| compound | case | method | remark | result |
|---|---|---|---|---|
| the reaction CCCHCHCC* → CHCHCC* + C2* on Mo(111) | - | optB88-vdW//rev-vdW-DF2 | the same calculation in rev-vdW-DF2 missed its lab check | intrinsic activation energy of the surface step, from the adsorbed reactant 1.31 eV |
| the reaction Al(Me-amd)(C2H5)2* → Al(Me-amd)(C2H5)* + C2H5* on Al-terminated RuAl(100) | Me-amd: N,N'-dimethylacetamidinate | rev-vdW-DF2 | this method missed its lab check | intrinsic activation energy of the surface step, from the adsorbed reactant 0.71 eV; apparent activation energy relative to the gas-phase reactant -1.21 eV |